DFT results

Within DFT (r2SCAN), monoclinic FeS$_{4}$V$_{2}$ in C2/m, no. 12 is found to have an average distance from V to its 6 nearest neighbors of 2.402 Å and an average distance from Fe to its 6 nearest neighbors of 2.443 Å.
Within DFT (PBEsol), V$_{C}^{0}$ (site 1 of 2) in triclinic C$_{3}$Hf$_{5}$Sn$_{2}$ in P-1, no. 2 (supercell of 30 atoms) is found to have a D(E) averaged from about 0.4 eV below to about 0.4 eV above E$_{F}$ of 0.361 states/eV per atom.
Sn$_{i}^{0}$ in monoclinic Se$_{8}$Sn$_{2}$TaTi in C2/m, no. 12 (supercell of 24 atoms) was studied in SCAN+rVV10, where its D(E) averaged from about 0.4 eV below to about 0.4 eV above E$_{F}$ equals 0.341 states/eV per atom.
trigonal Cd$_{3}$S$_{2}$Te$_{2}$Zn in P3m1, no. 156 was studied in MACE-MPA-0+D3(BJ) (machine-learned potential) (remark: without LO-TO splitting), where its highest-frequency Γ mode without LO–TO splitting equals 273 cm-1.
Within hybrid DFT (HSE06), monoclinic P$_{3}$SbSi$_{2}$Zn$_{2}$ in C2, no. 5 is found to have a computed energy band gap of 1.58 eV.
orthorhombic Al$_{10}$Co$_{3}$NiTi$_{2}$ in Amm2, no. 38 was studied in DFT (PBEsol), where its mean atomic volume equals 13.5 Å^3/atom.
The (1 1 0) surface plane of tetragonal Ir$_{4}$Ru in I4/m, no. 87 (4.3 Å thick film) was studied in DFT (PBEsol), where its surface formation energy equals 3.73 J m⁻².
Zn$_{Ga}^{0}$ in triclinic Ga$_{4}$Mg$_{3}$Zn in P-1, no. 2 (relative to the pure elements, supercell of 32 atoms) was studied in DFT (PBEsol), where its E$_{f}$ equals 0.12 eV.
Cd$_{Sn}$ in hexagonal Nb$_{2}$Sn$_{3}$Zr$_{3}$ in P6$_{3}$/mcm, no. 193 (1 out of 12) was studied in DFT (r2SCAN), where its D(E) averaged from about 0.4 eV below to about 0.4 eV above E$_{F}$ equals 0.615 states/eV per atom.
triclinic CuNbO$_{3}$ in P-1, no. 2 was studied in DFT (r2SCAN), where its a equals 5.214 Å, its lattice parameter b equals 5.281 Å and its length of lattice vector c equals 5.482 Å.
Within GW (G0W0 from HSE06), monoclinic O$_{6}$Pb$_{2}$SbY in C2/m, no. 12 is found to have a computed largest gap near E$_{F}$ of 3.546 eV and a computed E$_{LUMO}$ − E$_{HOMO}$ of 3.546 eV.
Within DFT (r2SCAN), Sb$_{As}$ in orthorhombic AsScZr$_{2}$ in Cmcm, no. 63 (1 out of 6) is found to have a D(E) averaged from about 0.4 eV below to about 0.4 eV above E$_{F}$ of 0.813 states/eV per atom.
The (1 0 0) surface plane of monoclinic B$_{2}$Ba$_{2}$CoO$_{6}$ in C2/m, no. 12 (12.5 Å thick film) was studied in DFT (PBEsol) (remark: not the ground state), where its magnetic moment equals 0.27 Bohr magnetons per atom.
Within DFT (r2SCAN), Mn substituting for Zr in La2Zr2O7 in Fd-3m (1 in 8) is found to have a total spin magnetic moment of the cell of 3 Bohr magnetons and a largest on-site spin moment of 2.747 Bohr magnetons.
Within SevenNet-l3i5+D3(BJ) (machine-learned potential), rhombohedral AgAu$_{3}$In$_{4}$O$_{8}$ in R-3m, no. 166 is found to have an elastic stiffness constant C$_{44}$ of 17.86 GPa, a maximum zone-centre phonon frequency ω$_{max}$ of the modelled cell of 592.3 cm-1, an AgInO$_{2}$–AuInO$_{2}$ mixing energy (R-3m endmembers as reference) of -8.393 meV/atom, a ν$_{H}$ of 0.385, a longitudinal acoustic velocity (polycrystalline average) of 4.360 km s⁻¹ and a shear sound speed (polycrystalline) of 1.887 km s⁻¹.
Within optB88-vdW, Nb$_{Hf}$ in monoclinic Ba$_{2}$HfLaO$_{6}$ in C2/m, no. 12 (1 out of 4) (remark: doubtful: it includes the strain energy of another functional's geometry) is found to have a substitution energy of 0.20 eV.
Ag$_{Sc}^{0}$ in tetragonal AgAl$_{2}$Sc$_{2}$ in P4/mbm, no. 127 (supercell of 30 atoms) was studied in HSE03, where its D(E) averaged from about 0.4 eV below to about 0.4 eV above E$_{F}$ equals 0.553 states/eV per atom.
The (11-20) surface plane of trigonal CN$_{3}$Nb$_{3}$W in P3m1, no. 156 (7.3 Å thick film) was studied in vdW-DF (remark: doubtful: it includes the strain energy of another functional's geometry), where its surface formation energy equals 3.02 J m⁻².
Sc3InAl2N6 in P2/m was studied in LAK, where its computed largest gap near E$_{F}$ equals 1.526 eV and its computed E$_{LUMO}$ − E$_{HOMO}$ equals 1.526 eV.
The (100) surface of Nb8Au in I4/mmm (14.5 Å film) was studied in DFT (PBEsol), where its D(E) averaged from about 0.2 eV below to about 0.2 eV above E$_{F}$ equals 1.115 states/eV per atom.
Within DFT (r2SCAN), the (1 0 0) surface plane of tetragonal As$_{2}$CuLu in P4/nmm, no. 129 (7.6 Å thick film) is found to have a ⟨d$_{NN}$⟩ of 2.513 Å, a geometric slab thickness excluding atomic radii of 6.484 Å and a shortest interatomic distance of 2.337 Å.
Within TPSS, tetragonal Ag$_{4}$In in I4/m, no. 87 is found to have a D(E) averaged from about 0.4 eV below to about 0.4 eV above E$_{F}$ of 0.278 states/eV per atom.
Within HSE06+D3(BJ), ScOBr in Pmmn (remark: doubtful) is found to have a hole effective mass (harmonic mean over directions) of 1.514 mₑ.
Within HSE12s, CaCuSn in Pnma is found to have a D(E) averaged from about 0.4 eV below to about 0.4 eV above E$_{F}$ of 0.360 states/eV per atom.